Computed values

compound	space group	functional	remark	result
PbZrO3	Cm	DFT (r2SCAN)	signs depend on the cell's orientation	d13 coefficient for second-harmonic generation -2.66 pm/V; d32 coefficient for second-harmonic generation 2.51 pm/V; d12 coefficient for second-harmonic generation -2.36 pm/V; d33 coefficient for second-harmonic generation 1.16 pm/V; d11 coefficient for second-harmonic generation -1.15 pm/V; d31 coefficient for second-harmonic generation 0.91 pm/V
BaB4O7	Pmn2_1	DFT (r2SCAN)	signs depend on the cell's orientation	d33 coefficient for second-harmonic generation -1.87 pm/V; d31 coefficient for second-harmonic generation 0.97 pm/V; d32 coefficient for second-harmonic generation 0.62 pm/V
Cu3TaTeSe2S	Cm	DFT (r2SCAN)	signs depend on the cell's orientation	d31 coefficient for second-harmonic generation -12.5 pm/V; d32 coefficient for second-harmonic generation 10.1 pm/V; d12 coefficient for second-harmonic generation 9.32 pm/V; d13 coefficient for second-harmonic generation -5.55 pm/V; d33 coefficient for second-harmonic generation 3.41 pm/V; d11 coefficient for second-harmonic generation 0.28 pm/V
defect chalcopyrite CdGa2Se4	I-4	DFT (r2SCAN)	signs depend on the cell's orientation	d14 coefficient for second-harmonic generation -33.7 pm/V; d31 coefficient for second-harmonic generation -7.17 pm/V
YAgS2	P3m1	DFT (r2SCAN)	signs depend on the cell's orientation	d22 coefficient for second-harmonic generation -8.35 pm/V; d33 coefficient for second-harmonic generation 5.44 pm/V; d31 coefficient for second-harmonic generation 1.47 pm/V
TlNO2	P3_121	DFT (r2SCAN)	signs depend on the cell's orientation	d11 coefficient for second-harmonic generation 1.25 pm/V
AuSiAs	C2	DFT (r2SCAN)	signs depend on the cell's orientation	d23 coefficient for second-harmonic generation -209 pm/V; d16 coefficient for second-harmonic generation 87.9 pm/V; d22 coefficient for second-harmonic generation -50.0 pm/V; d14 coefficient for second-harmonic generation 29.2 pm/V
minyulite (KAl2(PO4)2F·4H2O)	-	DFT (r2SCAN)	signs depend on the cell's orientation	d32 coefficient for second-harmonic generation 0.52 pm/V; d31 coefficient for second-harmonic generation 0.38 pm/V; d33 coefficient for second-harmonic generation -0.11 pm/V
CaY4S7	Cm	DFT (r2SCAN)	signs depend on the cell's orientation	d13 coefficient for second-harmonic generation 3.33 pm/V; d31 coefficient for second-harmonic generation 3.04 pm/V; d33 coefficient for second-harmonic generation -2.75 pm/V; d12 coefficient for second-harmonic generation -1.47 pm/V; d11 coefficient for second-harmonic generation 1.18 pm/V; d32 coefficient for second-harmonic generation -0.47 pm/V
PbGa2O4	Ama2	DFT (r2SCAN)	signs depend on the cell's orientation	d33 coefficient for second-harmonic generation 5.20 pm/V; d32 coefficient for second-harmonic generation -1.73 pm/V; d31 coefficient for second-harmonic generation 0.24 pm/V
SrCaAuSb	F-43m	DFT (r2SCAN)	signs depend on the cell's orientation	d14 coefficient for second-harmonic generation -101 pm/V
CaBi2TiO6	R3	DFT (r2SCAN)	signs depend on the cell's orientation	d33 coefficient for second-harmonic generation 10.3 pm/V; d31 coefficient for second-harmonic generation 6.09 pm/V; d22 coefficient for second-harmonic generation -4.14 pm/V; d11 coefficient for second-harmonic generation 3.29 pm/V
cubic Na3SbSe4	-	DFT (r2SCAN)	signs depend on the cell's orientation	d14 coefficient for second-harmonic generation 33.2 pm/V
Ca2LaTaO6	Pc	DFT (r2SCAN)	signs depend on the cell's orientation	d32 coefficient for second-harmonic generation 2.04 pm/V; d31 coefficient for second-harmonic generation -1.55 pm/V; d11 coefficient for second-harmonic generation 1.00 pm/V; d12 coefficient for second-harmonic generation -0.95 pm/V; d13 coefficient for second-harmonic generation -0.86 pm/V; d33 coefficient for second-harmonic generation 0.69 pm/V
ZnAl2SeS3	P1	DFT (r2SCAN)	signs depend on the cell's orientation	d14 coefficient for second-harmonic generation -8.33 pm/V; d13 coefficient for second-harmonic generation -1.26 pm/V; d31 coefficient for second-harmonic generation 1.21 pm/V; d11 coefficient for second-harmonic generation -0.90 pm/V; d33 coefficient for second-harmonic generation -0.79 pm/V; d23 coefficient for second-harmonic generation -0.53 pm/V
Cs2TeO3	P321	DFT (r2SCAN)	signs depend on the cell's orientation	d11 coefficient for second-harmonic generation 1.63 pm/V
Zn2MoO4(SeO3)	P2_1	DFT (r2SCAN)	signs depend on the cell's orientation	d16 coefficient for second-harmonic generation -1.10 pm/V; d23 coefficient for second-harmonic generation -0.80 pm/V; d22 coefficient for second-harmonic generation 0.30 pm/V; d14 coefficient for second-harmonic generation 0.30 pm/V
Hf2Se3S3	Pm	DFT (r2SCAN)	signs depend on the cell's orientation	d11 coefficient for second-harmonic generation -75.0 pm/V; d31 coefficient for second-harmonic generation 8.98 pm/V; d33 coefficient for second-harmonic generation 5.11 pm/V; d13 coefficient for second-harmonic generation 4.01 pm/V; d32 coefficient for second-harmonic generation -1.93 pm/V; d12 coefficient for second-harmonic generation -0.79 pm/V
Cu4ZrS4	I-42m	DFT (r2SCAN)	signs depend on the cell's orientation	d14 coefficient for second-harmonic generation -68.4 pm/V
Ga2AlN3	Imm2	DFT (r2SCAN)	signs depend on the cell's orientation	d32 coefficient for second-harmonic generation -3.20 pm/V; d31 coefficient for second-harmonic generation 3.11 pm/V; d33 coefficient for second-harmonic generation -0.06 pm/V
KHC4O4Cl2	P1	DFT (r2SCAN)	signs depend on the cell's orientation	d13 coefficient for second-harmonic generation 0.29 pm/V; d31 coefficient for second-harmonic generation -0.22 pm/V; d11 coefficient for second-harmonic generation 0.22 pm/V; d22 coefficient for second-harmonic generation 0.21 pm/V; d32 coefficient for second-harmonic generation -0.15 pm/V; d33 coefficient for second-harmonic generation 0.11 pm/V
AsOF	Cc	DFT (r2SCAN)	signs depend on the cell's orientation	d11 coefficient for second-harmonic generation 1.85 pm/V; d32 coefficient for second-harmonic generation -0.62 pm/V; d12 coefficient for second-harmonic generation -0.57 pm/V; d13 coefficient for second-harmonic generation 0.35 pm/V; d31 coefficient for second-harmonic generation -0.14 pm/V; d33 coefficient for second-harmonic generation -0.04 pm/V
V2MoO8	Cmm2	DFT (r2SCAN)	signs depend on the cell's orientation	d32 coefficient for second-harmonic generation 21.6 pm/V; d31 coefficient for second-harmonic generation 21.1 pm/V; d33 coefficient for second-harmonic generation 3.27 pm/V
RbNbB2O6	Pmn2_1	DFT (r2SCAN)	signs depend on the cell's orientation	d31 coefficient for second-harmonic generation -1.06 pm/V; d33 coefficient for second-harmonic generation 0.90 pm/V; d32 coefficient for second-harmonic generation -0.07 pm/V
Ta2O5	Cm	DFT (r2SCAN)	signs depend on the cell's orientation	d33 coefficient for second-harmonic generation 2.73 pm/V; d31 coefficient for second-harmonic generation 1.21 pm/V; d11 coefficient for second-harmonic generation 1.18 pm/V; d32 coefficient for second-harmonic generation 0.76 pm/V; d13 coefficient for second-harmonic generation -0.08 pm/V; d12 coefficient for second-harmonic generation 0.01 pm/V
BiInSn2S5	Cmc21	DFT (r2SCAN)	signs depend on the cell's orientation	d31 coefficient for second-harmonic generation 85.2 pm/V; d33 coefficient for second-harmonic generation 81.8 pm/V; d32 coefficient for second-harmonic generation -4.27 pm/V
GeO2	C2	DFT (r2SCAN)	signs depend on the cell's orientation	d23 coefficient for second-harmonic generation 1.67 pm/V; d22 coefficient for second-harmonic generation -1.15 pm/V; d16 coefficient for second-harmonic generation -0.49 pm/V; d14 coefficient for second-harmonic generation -0.37 pm/V
AlPSe4	P-42c	DFT (r2SCAN)	signs depend on the cell's orientation	d14 coefficient for second-harmonic generation 28.4 pm/V
GaAlSeS	P3m1	DFT (r2SCAN)	signs depend on the cell's orientation	d22 coefficient for second-harmonic generation 10.0 pm/V; d33 coefficient for second-harmonic generation 8.16 pm/V; d31 coefficient for second-harmonic generation -5.10 pm/V
AgZn2InS4	I-42m	DFT (r2SCAN)	signs depend on the cell's orientation	d14 coefficient for second-harmonic generation -13.0 pm/V
La3InO6	Cmc2_1	DFT (r2SCAN)	signs depend on the cell's orientation	d33 coefficient for second-harmonic generation -2.30 pm/V; d31 coefficient for second-harmonic generation 1.06 pm/V; d32 coefficient for second-harmonic generation 0.13 pm/V
ZnGa2Te2Se2	P1	DFT (r2SCAN)	signs depend on the cell's orientation	d33 coefficient for second-harmonic generation 5.95 pm/V; d11 coefficient for second-harmonic generation -5.41 pm/V; d16 coefficient for second-harmonic generation 3.19 pm/V; d13 coefficient for second-harmonic generation 3.17 pm/V